When a surface Ga atom (bonded to 3 N, and to Cl of the adsorbate; level with the adsorbate-free surface's top heavy atom; one of 2 alike) beside intact adsorbed TiCl4 on pristine GaN (10-10) facet (coverage 1.01 per nm²) is calculated with r²SCAN ΔSCF on r²SCAN+rVV10 geometries (remark: its lab check passed, but had no case like this; partly dissociated, with a bond stretched by over 18%), the Ga 2p3/2 relative binding energy (substrate line set to zero) is 0.32 eV, the Ga 2p3/2 XPS shift due to initial-state effects, measured from the substrate's own peak is 0.22 eV and the Ga 2p3/2 XPS shift due to final-state effects, measured from the substrate's own peak is 0.10 eV.